DFT results

| Crystal | Space group | Case | Method | Result |
|---|---|---|---|---|
| hexagonal SnIn₂Fe₆Sb | No. 187 | ferromagnetic | PBEsol | heat of formation 0.18 eV atom⁻¹ |
| orthorhombic ScGeNO₂ | No. 74 | - | r²SCAN+rVV10 | average volume per atom 10.1 Å³/atom |